First-principles data

N2O on 1 ML Cl-capped Si(111) (one Cl atop each top Si), coverage 0.87 per nm², intact by r²SCAN+rVV10 → closest-contact distance between adsorbate N and surface Cl atoms not bonded to each other 3.37 Å, maximum adsorption-induced N–O bond length change 0.001 Å, largest N-N bond length change, adsorbed minus free molecule 0.000 Å